{"compound": "alpha-Bi₄(P₂Se₆)₃", "method": "r2SCAN+rVV10", "me* along b [m0]": 0.46, "me* (8° from [100]) [m0]": 0.73, "effective electron mass at 8° to the ab-plane normal [m0]": 4.9}
{"compound": "Sr3ScV2O9", "space_group": "P-3m1", "method": "r2SCAN+U", "shear elastic modulus [GPa]": 98.9, "tensile modulus [GPa]": 250, "Poisson's ratio ν": 0.26, "ρ_calc [g/cm³]": 5.14, "bulk modulus −V(∂P/∂V) [GPa]": 175, "universal elastic anisotropy index": 0.01}
{"compound": "Sr₃US₇", "space_group": "Imm2", "method": "r2SCAN+rVV10", "VBM offset between the two spin channels [eV]": 1.09, "absolute difference between majority- and minority-spin CBM energies [eV]": 0.06}
{"compound": "CsGdZnTe2Se", "space_group": "Cmcm", "method": "r2SCAN+rVV10", "magnitude of the Gd spin magnetic moment with spin-orbit coupling [μ_B]": 6.97}
{"compound": "Ti₇S₁₂", "space_group": "P1̄", "method": "DFT-r2SCAN", "mean Ti Bader volume [Å^3]": 9.0, "mean S Bader volume [Å^3]": 24.1}
{"compound": "Mn₃O₂F₄", "space_group": "Pmn2₁", "method": "DFT-HSE06", "calculated smallest direct gap [eV]": 1.27}
{"compound": "Ti₂AgGa", "space_group": "P4/mmm", "method": "DFT-r2SCAN", "worst-axis resistivity scaling figure of merit ρ0 × λ [×10⁻¹⁶ Ω m²]": 20.5}
{"compound": "CrFeRh₄Ga₂", "space_group": "P4/mmm", "method": "DFT-r2SCAN", "colour parameter L*": 78, "a* (CIELAB colour)": 0.00, "CIELAB b*": 1, "CIE 1976 a,b chroma": 1}
{"compound": "Sc2PtSe", "space_group": "Cmcm", "method": "DFT-r2SCAN", "average net Bader charge per Sc atom [e]": 1.67, "average net Bader charge per Pt atom [e]": -1.90, "average net Bader charge per Se atom [e]": -1.43}
{"compound": "Cu₂Ge₂AsP₃", "space_group": "C2", "method": "DFT-r2SCAN", "spectral position of the reflectivity minimum [nm]": 610, "reflectivity at the dip [%]": 16}
{"compound": "Fe₃Co₅", "space_group": "Fmmm", "method": "DFT-r2SCAN", "formation energy per atom [eV per atom]": -0.11}
{"compound": "CaMgTe₂", "space_group": "Pmmn", "method": "r2SCAN+rVV10 shifted to the HSE06 gap", "refractive index at 589 nm for light polarized along a": 2.81, "b-axis refractive index at 589 nm": 2.84, "index of refraction along c at a wavelength of 589 nm": 2.83}
{"compound": "Cd3PI2Br", "space_group": "Pm", "method": "r2SCAN+rVV10", "11 component of the elastic stiffness tensor in Voigt notation [GPa]": 44.4, "12 component of the elastic stiffness tensor in Voigt notation [GPa]": 15.0, "13 component of the elastic stiffness tensor in Voigt notation [GPa]": 10.3, "22 component of the elastic stiffness tensor in Voigt notation [GPa]": 45.7, "23 component of the elastic stiffness tensor in Voigt notation [GPa]": 17.2, "33 component of the elastic stiffness tensor in Voigt notation [GPa]": 27.8}
{"compound": "SmAu₂Al₂", "space_group": "P4/nmm", "method": "DFT-r2SCAN", "mean Sm Bader volume [Å^3]": 19.4, "mean Au Bader volume [Å^3]": 31.4, "mean Al Bader volume [Å^3]": 8.4}
{"compound": "SmPtAs", "space_group": "P6₃/mmc", "method": "DFT-r2SCAN", "density of states at the Fermi level with spin-orbit coupling [per eV per atom]": 0.27}
{"compound": "Ba₃GeS₅", "space_group": "I4/mcm", "method": "r2SCAN+rVV10", "dNN(Ge–S) [Å]": 2.19, "dNN(Ba–S) [Å]": 3.09}
{"compound": "MnPdS₄", "space_group": "Imma", "method": "r2SCAN shifted to the HSE06 gap", "refractive index extrapolated to infinite wavelength": 3.90, "ε∞": 15.2, "index of refraction at 589 nm": 4.55, "optical anisotropy Δn in the long-wavelength limit": 0.052, "double refraction for 589 nm light": 0.033, "direct absorption edge (α = 1 μm⁻¹) [eV]": 1.20}
{"compound": "La2Au3Zn2", "space_group": "Cmcm", "method": "DFT-r2SCAN", "optical dielectric constant (real part, 633 nm)": -6.7, "optical dielectric constant (imaginary part, 633 nm)": 14}
{"compound": "Zn₂In₃Ga₉", "space_group": "Immm", "method": "DFT-r2SCAN", "worst-axis resistivity scaling figure of merit ρ0 × λ [×10⁻¹⁶ Ω m²]": 13.3}
{"compound": "YPdGa6", "space_group": "P4/mmm", "method": "DFT-r2SCAN", "calculated band-gap energy [eV]": 0.00}
{"compound": "Sc3Pd4Ga", "space_group": "P4/mmm", "method": "DFT-r2SCAN", "Ga 4p electron count per atom (filled states)": 2.5, "gallium 4p band centre (filled states only, Fermi level at zero) [eV]": -3.17}
{"compound": "Hf2AlSn3", "space_group": "Amm2", "method": "DFT-r2SCAN", "Hf 5d electron count per atom (filled states)": 3.3, "hafnium 5d band centre (filled states only, Fermi level at zero) [eV]": -2.27, "Al 3p electron count per atom (filled states)": 2.1, "aluminum 3p band centre (filled states only, Fermi level at zero) [eV]": -3.66, "Sn 5s electron count per atom (filled states)": 1.3, "tin 5s band centre (filled states only, Fermi level at zero) [eV]": -7.78}
{"compound": "RbAuC₂", "space_group": "P4/mmm", "method": "r2SCAN shifted to the HSE06 gap + spin-orbit coupling", "refractive index extrapolated to infinite wavelength": 1.98, "ε∞": 3.93, "index of refraction at 589 nm": 2.13, "optical anisotropy Δn in the long-wavelength limit": 0.712, "double refraction for 589 nm light": 0.952, "direct absorption edge (α = 1 μm⁻¹) [eV]": 2.86}
{"compound": "Ti₆Al₇", "space_group": "R3̄m", "method": "DFT-r2SCAN", "average net Bader charge per Ti atom [e]": 0.75, "average net Bader charge per Al atom [e]": -0.64}
{"compound": "K₂Cr₂HAsO₁₀", "space_group": "P3₂21", "method": "r2SCAN shifted to the HSE06 gap", "refractive index extrapolated to infinite wavelength": 1.81, "ε∞": 3.29, "index of refraction at 589 nm": 1.86, "optical anisotropy Δn in the long-wavelength limit": 0.061, "double refraction for 589 nm light": 0.065, "Abbe's number": 23}
{"compound": "SrIrPdSi₂", "space_group": "I4̄m2", "method": "DFT-r2SCAN", "DOS at EF [per eV per atom]": 0.57}
{"compound": "CsCdTiCl6", "space_group": "C2", "method": "r2SCAN+U+rVV10", "mean Cs Bader volume [Å^3]": 38.9, "mean Cd Bader volume [Å^3]": 15.8, "mean Ti Bader volume [Å^3]": 9.6, "mean Cl Bader volume [Å^3]": 32.1}
{"compound": "RuAl₁₂", "space_group": "Im3̄", "method": "DFT-r2SCAN", "average net Bader charge per Ru atom [e]": -5.14, "average net Bader charge per Al atom [e]": 0.43}
{"compound": "V6GaSn", "space_group": "Pm-3", "method": "DFT-r2SCAN", "EFG tensor eigenvalue Vzz for V [×10²¹ V/m²]": -1.58, "quadrupole asymmetry parameter for vanadium": 0.66, "unsigned quadrupole coupling constant (QCC) of V [MHz]": 1.99, "V NQR frequency ν_NQR (highest line) [MHz]": 0.406, "EFG tensor eigenvalue Vzz for Ga [×10²¹ V/m²]": 1.17, "quadrupole asymmetry parameter for gallium": 0.00}
{"compound": "BaMo₃(BO₃)₄", "space_group": "C2", "method": "r2SCAN+U", "electron effective mass [m0]": 4.50}
{"compound": "BiIn2SbO8", "space_group": "Cmmm", "method": "r2SCAN shifted to the HSE06 gap", "calculated excess of the optical onset over the energy gap [eV]": 0.66, "direct absorption edge (α = 10 μm⁻¹) [eV]": 3.09, "direct contribution to the absorption coefficient at 589 nm [per μm]": 2.0, "η_max of an ideal 0.5 μm thick solar cell (direct transitions only) [%]": 14.5}
{"compound": "NH₄Te₂", "space_group": "I4̄2m", "method": "r2SCAN+rVV10", "volume [A^3/atom]": 16.6}